DFT results

Formula & Symmetry & Method & Bulk modulus B [GPa] \\
\hline
Ba$_{2}$Pd$_{6}$SiAs & #166 & GGA-PBEsol & 100 \\